Calculations on an O atom (bonded to 3 In and 1 Zn at 1.99 to 2.23 Å) in non-crystalline In-Zn oxide of metal composition In:Zn = 5:1 (defect-free, quenched sample 2) with LAK on r²SCAN geometries (remark: such values missed their lab check; a learned potential made the glass) yield a ¹⁷O C_Q of 2.37 MHz.